First-principles data

With r2SCAN+rVV10, we obtain for Co(0001) deposited on CaWO4(001) (remark: this method failed a lab check: a work of adhesion's change between two substrates) a work of separation W_sep of 0.860 J/m2, a work of adhesion (limited to the metal's work of cohesion) of 0.856 J/m2 and a contact angle of 132 deg.
With r2SCAN+rVV10, we obtain for the tetragonal Zr9S2(001)/bcc W(100) interface a work of separation W_sep of 5.33 J/m2, a closest atomic contact across the interface of 2.71 Å and a contact potential V_c of -0.808 eV.
With r2SCAN+rVV10, we obtain for the 1T'-MoTe2(001)/cubic CsHgF3(110) interface (remark: this method failed a lab check: work of separation) a work of separation W_sep of 0.355 J/m2.
With r2SCAN+rVV10, we obtain for the scheelite CaWO4(001)/orthorhombic Ca3VN3(100) interface a work of separation W_sep of 0.617 J/m2, a closest atomic contact across the interface of 2.47 Å and an interface dipole Δ of 1.14 eV.
Calculations on the orthorhombic CaZrO3(010)/hexagonal InGaO3(11-20) interface with r2SCAN+rVV10 yield a work of separation W_sep of 2.24 J/m2, a closest atomic contact across the interface of 1.94 Å and an interface dipole Δ of -1.94 eV.
With r2SCAN+rVV10, we obtain for I41/amd Sn(100) on P63/mmc TaS2(0001), fit 2 a work of separation W_sep of 0.870 J/m2, a closest atomic contact across the interface of 2.74 Å and a contact potential V_c of -1.87 eV.
With r2SCAN+rVV10, we obtain for the tetragonal Cu2ZnGeS4(001)/orthorhombic ZnGeN2(010) interface a work of separation W_sep of 1.30 J/m2, a closest atomic contact across the interface of 1.90 Å and an interface dipole Δ of -0.797 eV.
With r2SCAN+rVV10, we obtain for the fluorite CaF2(110)/cubic RuSi(110) interface a work of separation W_sep of 0.630 J/m2, a closest atomic contact across the interface of 1.68 Å and an interface dipole Δ of -2.09 eV.
Calculations on the trigonal Se(10-10)/orthorhombic Gd3NbO7(111) interface with r2SCAN+rVV10 yield a work of separation W_sep of 0.711 J/m2, a closest atomic contact across the interface of 1.97 Å and an interface dipole Δ of 1.87 eV.
With r2SCAN+rVV10, we obtain for Cu(111) deposited on TeO2(100) (remark: this method failed a lab check: a work of adhesion's change between two substrates) a work of separation W_sep of 0.610 J/m2, a work of adhesion (limited to the metal's work of cohesion) of 0.606 J/m2 and a contact angle of 132 deg.
With r2SCAN+rVV10, we obtain for P-1 HfZrO4(101) [baddeleyite (-101)] on P63mc ZnO(10-10) a work of separation W_sep of 1.86 J/m2, a closest atomic contact across the interface of 1.98 Å and an interface dipole Δ of 0.396 eV.
With r2SCAN+rVV10, we obtain for the cubic FeNi3(111)/orthorhombic Si2N2O(010) interface (remark: this method failed a lab check: work of separation) a work of separation W_sep of 2.36 J/m2.
Calculations on the bcc Cr(100)/monoclinic Ag2SiS3(001) interface with r2SCAN+rVV10 (remark: this method failed a lab check: work of separation) yield a work of separation W_sep of 1.74 J/m2.
Calculations on the monoclinic TaSe3(10-2)/chalcopyrite MgGeAs2(110) interface, lattice match 2 with r2SCAN+rVV10 (remark: this method failed a lab check: work of separation) yield a work of separation W_sep of 0.151 J/m2.
Calculations on the CsCl-type NdCd(110)/cubic FeSi(110) interface with r2SCAN+rVV10 (remark: this method failed a lab check: work of separation) yield a work of separation W_sep of 2.94 J/m2.
With r2SCAN+rVV10, we obtain for the rhombohedral LaCuO2(01-12)/cubic CaS(100) interface a work of separation W_sep of 0.964 J/m2, a closest atomic contact across the interface of 2.35 Å and an interface dipole Δ of -0.545 eV.